DFT results

VBiC2 [P63mc], 2D slab, 3 layers
functional: optB86b-vdW
remark: doubtful
work function: 5.8 eV

NbHfCN [P3m1], neutral nitrogen vacancy (V_N), 36-atom cell
functional: DFT (PBE)
density of states within about 0.4 eV of the Fermi level: 0.235 states/eV per atom

WTe2 [Pmn21], 2D slab, 1 layer
functional: DFT (PBEsol)
density of states within about 0.2 eV of the Fermi level: 0.174 states/eV per atom

AlAg [P-6m2], substitutional silicon on the aluminum site (Si_Al), under -0.8% of biaxial strain in the (0001) plane, 12.5% Si
functional: r²SCAN+D3(BJ)
density of states within about 0.4 eV of the Fermi level: 0.255 states/eV per atom

Pb3Sn3S5Se [Cm]
functional: DFT (PBEsol)
energy of formation: -0.5 eV per atom

MoWSe4 [C2/m], 2D slab, 1 layer
functional: optB88-vdW
electron affinity: 3.8 eV

FeB-type TiSi [Pnma], (100) slab, 9.7 Å film
functional: PET-OMat-S (machine-learned potential)
surface energy: 2.3 J/m²

Sb2S3 [R-3m], 2D slab, 3 layers
functional: r²SCAN+D3(BJ)
mean distance to the nearest neighbour: 2.701 Å
height between the outermost atoms: 25.05 Å
mean spacing of the layers: 9.289 Å

Al2CuAg [Pmmm], neutral aluminum vacancy (V_Al), 32-atom cell
functional: DFT (r2SCAN)
density of states within about 0.4 eV of the Fermi level: 0.269 states/eV per atom

Zn3MgCd4Se3Te5 [Pm]
functional: DFT (PBEsol)
mean electron mass: 0.08 electron masses

AgLiNa6S4 [P-1], neutral sulfur vacancy (V_S) (next to 1 Li), 24-atom cell
functional: DFT (PBEsol)
largest shift of a host atom: 0.141 Å

Bi2TeSe [P3m1], substitutional sulfur on the tellurium site (S_Te) (site 3 of 3), 1 in 9
functional: PBEsol+D3(BJ)
remark: doubtful: it includes the strain energy of another functional's geometry
substitution energy: -0.5 eV